Computed values

a single W adatom on two layers of pseudomorphic Ru on Ir(111) by r2SCAN+rVV10 (remark: the program warned about an electronic state; the added element's arrangement is assumed) → shortest interatomic distance to Ru at the equilibrium adsorption site (lowest in energy) 2.34 angstrom, height above the topmost atom of the clean surface at the most stable adsorption site 1.67 angstrom, Bader charge at the most stable site 0.48 e, magnitude of the adatom's Hirshfeld magnetic moment (spin only) at the lowest-energy site 0.00 Bohr magnetons, relative energy of the hcp site with respect to the fcc site -0.523 eV